Calculated properties

Formula & System & Functional & Remark & Result \\
\hline
a free-standing (001) film of 6 cation layers cut from polar orthorhombic (Pca21) ZrO2 & polar axis c, 1×2 cell, with 1 × (O²⁻ added on the positive face and O²⁻ taken off on the negative face) per 53 Å² cell & r2SCAN+rVV10 & not checked against measurements; rough, as the bare film leaves this phase & energy change from the bare film (per pair of charges put on the faces, negative if favorable) 1.537 eV \\
freestanding (011)-oriented HfO$_{2}$ thin film 8 cation layers thick, cut from the ferroelectric orthorhombic Pca2_1 phase & P ∥ c, 1 HCl(ads) per face, 37 Å² cell & PBEsol on r2SCAN+rVV10 geometries & not checked against measurements; includes the effect of the field from its faces' net charge; it may have no barrier to the lower form; rough, as the bare film leaves this phase; only metastable & energy change from the bare film (per HCl taken up, negative if favorable) -1.322 eV \\